a-InGaZnO (In:Ga:Zn = 1:3:2), O atom (bonded to 2 Ga and 1 Zn; 3.44 Å from the defect) at interstitial H (charge -1; as a hydroxyl; nearest metals Ga at 2.3 Å, Zn at 2.5 Å, Ga at 2.8 Å, Zn at 2.8 Å and Ga at 2.9 Å) by r2SCAN meta-GGA (remark: such values missed their lab check; a learned potential made the glass; metals trap two of the electrons, and in HSE06 such forms are almost never as stable as charge +1) → C_Q(¹⁷O) 5.59 MHz, asymmetry parameter η of the electric field gradient tensor 0.21
amorphous ternary oxide containing indium and gallium in a mole ratio of 2 to 1, O atom (bonded to 3 In and 1 Ga; 2.58 Å from the defect) at interstitial H (charge -1; as a hydroxyl; nearest metals In at 2.4 Å, In at 2.5 Å, In at 2.6 Å, Ga at 2.8 Å and In at 3.1 Å) by HSE06 on r2SCAN geometries (remark: such values missed their lab check; a learned potential made the glass; the structure isn't a minimum in HSE06; it may ionize in a larger cell; metals trap two of the electrons, and in HSE06 such forms are almost never as stable as charge +1) → C_Q(¹⁷O) -2.27 MHz
InGaZnO4 (amorphous), O atom (bonded to 1 Ga and 2 Zn; 3.86 Å from the defect) at an O vacancy holding one H (charge +1; as H on metal; the missing O was bonded to 2 Ga and 1 Zn; nearest metals Ga at 1.9 Å, Zn at 2.4 Å, Ga at 2.9 Å, Ga at 3.0 Å and In at 3.5 Å) by r2SCAN meta-GGA (remark: such values missed their lab check; a learned potential made the glass) → C_Q(¹⁷O) 5.38 MHz, asymmetry parameter η of the electric field gradient tensor 0.52
Ga2O3 (amorphous), O atom (bonded to 3 Ga; 2.46 Å from the defect) at interstitial H (charge +1; as a hydroxyl; nearest metals Ga at 2.3 Å, Ga at 2.4 Å, Ga at 2.4 Å, Ga at 2.8 Å and Ga at 3.0 Å) by HSE06 on r2SCAN geometries (remark: such values missed their lab check; a learned potential made the glass) → C_Q(¹⁷O) 5.83 MHz
amorphous ternary oxide containing indium and zinc in a mole ratio of 1 to 1, O atom (bonded to 3 In and 1 Zn at 1.99 to 2.52 Å), defect-free, quenched sample 2 by r2SCAN meta-GGA (remark: such values missed their lab check; a learned potential made the glass) → C_Q(¹⁷O) -2.80 MHz, asymmetry parameter η of the electric field gradient tensor 0.52
a-InGaZnO (In:Ga:Zn = 2:2:1), O atom (bonded to 2 In and 2 Ga; 3.33 Å from the defect) at interstitial H (charge +1; as a hydroxyl; nearest metals Ga at 2.4 Å, Ga at 2.4 Å, In at 2.9 Å, In at 3.1 Å and Ga at 3.1 Å) by HSE06 on r2SCAN geometries (remark: such values missed their lab check; a learned potential made the glass) → C_Q(¹⁷O) 4.41 MHz
a-InGaZnO (In:Ga:Zn = 10:1:1), O atom (bonded to 3 In; 3.13 Å from the defect) at an O vacancy (charge 0; the missing O was bonded to 3 In; nearest metals In at 1.9 Å, In at 2.0 Å, In at 2.3 Å, In at 3.5 Å and In at 3.8 Å) by r2SCAN meta-GGA (remark: such values missed their lab check; a learned potential made the glass; it may ionize in a larger cell) → C_Q(¹⁷O) 5.43 MHz, asymmetry parameter η of the electric field gradient tensor 0.16
a-InGaZnO (In:Ga:Zn = 1:1:2), O atom (bonded to 2 In and 2 Zn; 3.34 Å from the defect) at interstitial H (charge +1; as a hydroxyl; nearest metals Zn at 2.6 Å, In at 2.6 Å, In at 2.8 Å, Zn at 2.8 Å and Ga at 3.0 Å) by HSE06 on r2SCAN geometries (remark: such values missed their lab check; a learned potential made the glass; the sign means little, as η is near 1) → C_Q(¹⁷O) -3.86 MHz
amorphous ternary oxide containing gallium and zinc in a mole ratio of 1 to 5, O atom (bonded to 4 Zn; 2.97 Å from the defect) at interstitial H (charge +1; as a hydroxyl; nearest metals Zn at 2.4 Å, Zn at 2.6 Å, Zn at 2.6 Å, Zn at 3.0 Å and Ga at 3.0 Å) by LAK on r2SCAN geometries (remark: such values missed their lab check; a learned potential made the glass) → C_Q(¹⁷O) -1.57 MHz
a-InGaZnO (In:Ga:Zn = 4:1:1), O atom (bonded to 4 In; 2.59 Å from the defect) at an O vacancy holding two H (charge 0; as two H on metals; the missing O was bonded to 3 In and 1 Ga; nearest metals In at 2.2 Å, In at 2.2 Å, In at 2.2 Å, Ga at 2.3 Å and In at 3.1 Å) by r2SCAN meta-GGA (remark: such values missed their lab check; a learned potential made the glass) → C_Q(¹⁷O) 2.97 MHz, asymmetry parameter η of the electric field gradient tensor 0.85
amorphous ternary oxide containing indium and gallium in a mole ratio of 3 to 1, O atom (bonded to 2 In and 1 Ga; 2.85 Å from the defect) at interstitial H (charge +1; as a hydroxyl; nearest metals In at 2.8 Å, Ga at 2.9 Å, In at 2.9 Å, In at 3.1 Å and In at 3.1 Å) by HSE06 on r2SCAN geometries (remark: such values missed their lab check; a learned potential made the glass; includes a lasting rearrangement of the glass) → C_Q(¹⁷O) 5.34 MHz
amorphous In-Ga-Zn oxide (In:Ga:Zn = 1:2:1), O atom (bonded to 1 In and 2 Ga; 2.78 Å from the defect) at interstitial H (charge -1; as H on metal; nearest metals Ga at 1.6 Å, Ga at 2.4 Å, Ga at 2.7 Å, Ga at 2.8 Å and Zn at 3.4 Å) by LAK on r2SCAN geometries (remark: such values missed their lab check; a learned potential made the glass; usually not the lowest form at this charge) → C_Q(¹⁷O) 5.53 MHz
amorphous In-Ga-Zn oxide (In:Ga:Zn = 3:1:1), O atom (bonded to 1 In and 2 Zn; 2.95 Å from the defect) at interstitial H (charge +1; as a hydroxyl; nearest metals In at 2.6 Å, In at 2.6 Å, In at 3.0 Å, Ga at 3.2 Å and In at 3.8 Å) by HSE06 on r2SCAN geometries (remark: such values missed their lab check; a learned potential made the glass; the sign means little, as η is near 1) → C_Q(¹⁷O) -4.10 MHz
amorphous In-Ga-Zn oxide (In:Ga:Zn = 4:2:3), O atom (bonded to 3 In and 1 Ga; 4.00 Å from the defect) at an O vacancy holding two H (charge +2; as one H on metal and a hydroxyl; the missing O was bonded to 3 In and 1 Zn; nearest metals In at 2.0 Å, Zn at 2.1 Å, In at 2.3 Å, In at 2.7 Å and Ga at 3.1 Å) by r2SCAN meta-GGA (remark: such values missed their lab check; a learned potential made the glass; the sign means little, as η is near 1) → C_Q(¹⁷O) 2.33 MHz, asymmetry parameter η of the electric field gradient tensor 0.92
a-InGaZnO (In:Ga:Zn = 5:1:3), O atom (bonded to 2 In and 2 Zn; 3.23 Å from the defect) at an O vacancy holding one H (charge +1; as H on metal; the missing O was bonded to 2 In and 1 Zn; nearest metals In at 2.1 Å, In at 2.1 Å, Zn at 2.2 Å, In at 3.2 Å and Zn at 3.2 Å) by LAK on r2SCAN geometries (remark: such values missed their lab check; a learned potential made the glass) → C_Q(¹⁷O) 5.02 MHz
amorphous ternary oxide containing indium and zinc in a mole ratio of 1 to 5, O atom (bonded to 1 In and 3 Zn; 3.78 Å from the defect) at an O vacancy holding two H (charge +2; as one H on metal and a hydroxyl; the missing O was bonded to 1 In and 3 Zn; nearest metals Zn at 1.9 Å, Zn at 2.2 Å, In at 2.3 Å, Zn at 2.8 Å and Zn at 3.1 Å) by LAK on r2SCAN geometries (remark: such values missed their lab check; a learned potential made the glass) → C_Q(¹⁷O) -2.55 MHz
In2O3 (amorphous), O atom (bonded to 4 In; to 3 In without the defect; 2.83 Å from the defect) at an O vacancy holding one H (charge -1; as H on metal; the missing O was bonded to 3 In; nearest metals In at 2.1 Å, In at 2.4 Å, In at 2.5 Å, In at 3.2 Å and In at 3.6 Å) by LAK on r2SCAN geometries (remark: such values missed their lab check; a learned potential made the glass; it may ionize in a larger cell; metals trap two of the electrons, and in HSE06 such forms are almost never as stable as charge +1; includes a lasting rearrangement of the glass) → C_Q(¹⁷O) 3.18 MHz
a-InGaZnO (In:Ga:Zn = 5:1:6), O atom (bonded to 4 Zn; 3.09 Å from the defect) at an O vacancy holding one H (charge +1; as H on metal; the missing O was bonded to 2 In and 2 Zn; nearest metals Zn at 2.2 Å, In at 2.2 Å, Zn at 2.6 Å, Zn at 2.6 Å and In at 2.7 Å) by HSE06 on r2SCAN geometries (remark: such values missed their lab check; a learned potential made the glass) → C_Q(¹⁷O) -2.73 MHz
amorphous ternary oxide containing indium and zinc in a mole ratio of 2 to 1, O atom (bonded to 3 In and 1 Zn at 2.01 to 2.37 Å), defect-free, quenched sample 1 by HSE06 on r2SCAN geometries (remark: such values missed their lab check; a learned potential made the glass) → C_Q(¹⁷O) 1.77 MHz
a-InGaZnO (In:Ga:Zn = 2:3:1), O atom (bonded to 3 In; 2.62 Å from the defect) at an O vacancy holding one H (charge -1; as H on metal; the missing O was bonded to 2 In, 1 Ga and 1 Zn; nearest metals In at 1.5 Å, In at 1.8 Å, In at 2.6 Å, In at 2.8 Å and Ga at 3.4 Å) by HSE06 on r2SCAN geometries (remark: such values missed their lab check; a learned potential made the glass; metals trap two of the electrons, and in HSE06 such forms are almost never as stable as charge +1) → C_Q(¹⁷O) 5.77 MHz
a-InGaZnO (In:Ga:Zn = 3:1:2), O atom (bonded to 3 In; 3.27 Å from the defect) at an O vacancy holding two H (charge 0; as two H on metals; the missing O was bonded to 4 In; nearest metals In at 1.9 Å, In at 2.2 Å, In at 2.4 Å, In at 2.4 Å and Ga at 3.4 Å) by HSE06 on r2SCAN geometries (remark: such values missed their lab check; a learned potential made the glass) → C_Q(¹⁷O) 6.18 MHz